First-principles data

Q: What does HSE03 give for Zr$_3$W$_2$ (space group I4/mmm)?
A: The density of states within about 0.2 eV of the Fermi level is 1.067 states/eV per atom.

Task: estimate the r2SCAN+D3(BJ) result for GeTiSe$_3$ (space group R-3) (P = 3 GPa).
Answer: density of states within about 0.2 eV of the Fermi level 0.469 states/eV per atom, spin polarisation near the Fermi level 67.11 % and largest spin moment on one atom 0.328 μB

Q: What does DFT (r2SCAN) give for Ga$_7$P$_5$As$_2$ (space group I-4m2)?
A: The density is 4.496 g/cm³, the mean distance to the nearest neighbour is 2.378 Å, the lattice constant a is 3.896 Å, the lattice constant c is 38.58 Å and the mean distance from the Ga site to its 4 nearest neighbours is 2.386 Å.

Task: estimate the DFT (r2SCAN) result for GeC (space group R3m).
Answer: energy of formation 0.31 eV per atom

Q: What does DFT-PBEsol give for ordered Ga$_{0.75}$Al$_{0.25}$P$_{0.625}$Sb$_{0.375}$ (space group R3m)?
A: The energy of formation is -0.22 eV per atom.

Q: What does optB88-vdW give for Hf4Si2CP (space group P-3m1)?
A: The density of states within about 0.2 eV of the Fermi level is 0.558 states/eV per atom.

Task: estimate the r2SCAN+D3(BJ) result for SeS (space group P1) (+3% biaxial strain in the (001) plane, other dimensions held) (remark: doubtful: it relaxed to a cell whose proportions differ from the given one's by over 8%).
Answer: mean electron mass 0.46 electron masses

Q: What does r2SCAN+SOC give for Cu$_9$In$_2$Ge (space group P4/mmm)?
A: The density of states within about 0.4 eV of the Fermi level is 0.276 states/eV per atom.

Task: estimate the rev-vdW-DF2 result for ZrPt2Se6 (space group C2/m) (remark: doubtful: the gap is so narrow that the bands may be inverted).
Answer: hole mass (harmonic mean over directions) 0.517 m_e

Task: estimate the HSE06+D3(BJ) result for C$_{18}$H$_{12}$Br$_4$ (space group P-1) (P = 8 GPa).
Answer: calculated band gap 1.74 eV

Task: estimate the HSE03 result for LaCoZn$_6$ (space group P4/mmm) (remark: not the ground state).
Answer: lowest optical phonon at the zone centre (negative if imaginary) 35.96 cm⁻¹

Task: estimate the optB86b-vdW result for Nb$_{10}$Ge$_7$ (space group P-31m) (remark: doubtful: it includes the strain energy of another functional's geometry).
Answer: energy of formation -0.47 eV per atom